Calculated properties

At the DFT-r2SCAN level, SrPd2Sn2 (P21/m) shows an absorption of a small sphere in water (400 to 700 nm) of 37 μm²/μm³ and an absorption of a small sphere in water (700 to 1350 nm) of 4.1 μm²/μm³. At the DFT-r2SCAN level, Sc3Hf3MnSb2 (P-62m) shows a nearest neighbours (Hf–Mn) of 2.64 Å, a nearest neighbours (Hf–Sb) of 3.01 Å and a nearest neighbours (Sc–Mn) of 3.02 Å. At the DFT-r2SCAN level, Mg3Ir2Cu (Cmmm) shows a reflectance (450 nm) of 57 %, a reflectance (550 nm) of 59 %, a reflectance (633 nm) of 64 % and a reflectance (650 nm) of 65 %. According to DFT-HSE06, CaAgScS3 (Cmcm) has a calculated band gap of 2.23 eV. At the DFT-HSE06 level, KAgZn2Cl6 (C2/c) shows a calculated least direct gap of 4.41 eV and a calculated band gap with spin-orbit coupling of 4.28 eV. According to DFT-r2SCAN, Cu2NiGeS4 (C2) has a gap slope with pressure of -12.9 meV/GPa, a calculated gap slope with log volume of 1.07 eV, a calculated least direct gap slope with log volume of 0.53 eV, a log moment slope with log volume of 0.50 and a hydrostatic bulk modulus of 83.5 GPa. According to r2SCAN+rVV10, Tl2HgPuCl6 (R3) has a volume of 34.8 Å³ per atom. According to DFT-r2SCAN, Mg4Ir7As6 (Im-3m) has an electrons per atom (filled shells, Ir 5d) of 8.1, a band centre from the Fermi level (filled shells, Ir 5d) of -3.44 eV, an electrons per atom (filled shells, As 4s) of 1.6, a band centre from the Fermi level (filled shells, As 4s) of -12.75 eV, an electrons per atom (filled shells, As 4p) of 3.7 and a band centre from the Fermi level (filled shells, As 4p) of -5.33 eV. At the DFT-r2SCAN level, DyNiGa2 (Cmcm) shows an electrons per atom (filled shells, Dy 5d) of 2.2, a band centre from the Fermi level (filled shells, Dy 5d) of -2.52 eV, an electrons per atom (filled shells, Ni 3d) of 8.8, a band centre from the Fermi level (filled shells, Ni 3d) of -1.99 eV, an electrons per atom (filled shells, Ga 4s) of 1.1 and a band centre from the Fermi level (filled shells, Ga 4s) of -6.65 eV. According to DFT-r2SCAN, In7Ga2Bi2 (C2/m) has a formation energy of 0.08 eV per atom. At the DFT-HSE06 level, BaRe2O8·H2O (P-1) shows a calculated least direct gap of 5.66 eV, a calculated band gap with spin-orbit coupling of 5.58 eV and a calculated least direct gap with spin-orbit coupling of 5.64 eV. According to DFT-r2SCAN, Co3Ni (Pmmn) has a log moment slope with log volume of 0.56 and a hydrostatic bulk modulus of 225 GPa. According to DFT-HSE06, CsKSiSe2S (C2/m) has a calculated least direct gap of 3.48 eV and a calculated band gap with spin-orbit coupling of 3.43 eV. At the DFT-r2SCAN level, PdAu4Sn (C2/m) shows a nearest neighbours (Au–Au) of 2.78 Å and a nearest neighbours (Pd–Sn) of 2.82 Å. At the DFT-r2SCAN level, Ir3PdSi4 (Pm) shows a plasma frequency of 3.59 eV, a rms Fermi velocity of 6.01 ×10⁵ m/s, a resistivity times mean free path of 24.9 ×10⁻¹⁶ Ω m², a lowest plasma frequency of 1.77 eV, a highest plasma frequency of 5.52 eV and a resistivity times mean free path along best axis of 11.5 ×10⁻¹⁶ Ω m². According to DFT-r2SCAN, CaMnRuAs2 (I-4m2) has an electrons per atom (filled shells, As 4p) of 4.0 and a band centre from the Fermi level (filled shells, As 4p) of -4.12 eV. At the DFT-r2SCAN level, CaMg4Au (Pmma) shows a plasma frequency of 4.52 eV, a rms Fermi velocity of 6.97 ×10⁵ m/s, a resistivity times mean free path of 18.0 ×10⁻¹⁶ Ω m², a lowest plasma frequency of 3.22 eV, a highest plasma frequency of 5.25 eV and a resistivity times mean free path along best axis of 13.6 ×10⁻¹⁶ Ω m². At the r2SCAN+rVV10 shifted to the HSE06 gap level, Hg2SIBr (C2/m) shows a calculated onset above band gap of 0.24 eV, an onset of direct absorption at 10 per μm of 2.94 eV, a direct absorption at 589 nm of 0.00 per μm and an efficiency of an ideal solar cell 0.5 μm thick by direct absorption of 15.3 %. At the DFT-r2SCAN level, Cr2TiS4 (Cm) shows a gap slope with pressure of -21.8 meV/GPa, a calculated gap slope with log volume of 1.54 eV, a calculated least direct gap slope with log volume of 1.09 eV, a log moment slope with log volume of 0.66 and a hydrostatic bulk modulus of 70.5 GPa. According to DFT-r2SCAN, Pt9Cu2Ag (P4/mmm) has a states at the Fermi level of 0.76 per eV per atom. At the DFT-r2SCAN level, Ti2Ta5Nb (I4/mmm) shows an electrons per atom (filled shells, Ti 3d) of 2.8, a band centre from the Fermi level (filled shells, Ti 3d) of -1.29 eV, an electrons per atom (filled shells, Ta 5d) of 4.1, a band centre from the Fermi level (filled shells, Ta 5d) of -1.66 eV, an electrons per atom (filled shells, Nb 4d) of 4.4 and a band centre from the Fermi level (filled shells, Nb 4d) of -1.72 eV. According to DFT-r2SCAN, ScNi2In (Pmma) has a nearest neighbours (Ni–Ni) of 2.43 Å, a nearest neighbours (Sc–Ni) of 2.50 Å and a nearest neighbours (Ni–In) of 2.59 Å. According to DFT-r2SCAN, La2Mg16In (R3m) has a field gradient Vzz (In) of -6.80 ×10²¹ V/m², a field gradient's asymmetry (In) of 0.00, a quadrupole coupling size (In) of 127 MHz and a highest NQR line (In) of 21.2 MHz. According to DFT-r2SCAN, Sc6Fe2Au (Immm) has a volume of 20.0 Å³ per atom.